Simulation summary

| Formula | Symmetry | Method | Result |
|---|---|---|---|
| Ba(OH)2·H2O | Pmc2_1 | r2SCAN+rVV10 | average Bader volume per Ba atom 23.7 Å^3; average Bader volume per O atom 16.1 Å^3; average Bader volume per H atom 1.9 Å^3 |
| Ca2Pt4CuSi3 | P-4m2 | r2SCAN | average Bader volume per Ca atom 12.8 Å^3; average Bader volume per Pt atom 24.5 Å^3; average Bader volume per Cu atom 12.8 Å^3; average Bader volume per Si atom 12.5 Å^3 |
| WMo3Te2S6 | P-6m2 | r2SCAN+rVV10 | average Bader volume per W atom 13.2 Å^3; average Bader volume per Mo atom 13.5 Å^3; average Bader volume per Te atom 26.4 Å^3; average Bader volume per S atom 21.7 Å^3 |
| half-Heusler TiRhSb | - | r2SCAN | average Bader volume per Ti atom 11.1 Å^3; average Bader volume per Rh atom 21.6 Å^3; average Bader volume per Sb atom 24.2 Å^3 |